Computed values

ZrPd2NiSi4 (#6); MACE-MPA-0 (machine-learned potential); lowest zone-centre optic mode frequency (negative when imaginary) 86.30 cm-1
ThPb (#221); r²SCAN (remark: doubtful); mean Fermi speed 3.535 10⁵ m/s
Rb2AgP (#63); HSE06; calculated electronic band gap 1.84 eV
Ni3Au2Zn3 (P-4m2), +1.5% uniaxial strain along [001]; revTPSS; electronic density of states near the Fermi level (within about 0.2 eV) 0.392 states/eV per atom; energy relative to the unstrained structure 0.364 meV/atom; uniaxial stress (tension positive) 1.699 GPa
MoCo (#221); WC (remark: not the ground state); magnetization M 1.00 μ_B/atom
C6H6N2OTe2 (#4); revTPSS; calculated Eg (direct) 0.750 eV
BaSr2Sc4O9 (R-3m); AM05; electron effective mass 0.60 m0
TiTaMoIr (#216); PBEsol; ΔEf -0.58 eV per atom